Simulation summary

Zn2In2S2Se3 [P-3m1] by rev-vdW-DF2 => formation energy per atom -0.53 eV atom⁻¹
Hg1 S7 Zn6 [R3m, #160] by PBEsol => formation energy per atom -0.71 eV atom⁻¹
As1 Ba2 Bi1 Ca2 S1 [I4mm, #107] by rSCAN (remark: doubtful: it includes the strain energy of another functional's geometry) => formation energy per atom -1.53 eV atom⁻¹
Pb3 Se7 Zn4 [Cm, #8] by r²SCAN => formation energy per atom -0.64 eV atom⁻¹